DFT results

* amorphous AlOF, reaction Al* + 3 F* + NH3(g) → Al vacancy + AlF3(NH3)(g) at a top Al atom (originally bonded to 4 F and 2 O), in a rebuilt form of the surface, 1.39 nm² cell: r2SCAN+rVV10 (remark: not checked against measurements; one site of one small amorphous model) overall energy of reaction per atom etched 3.71 eV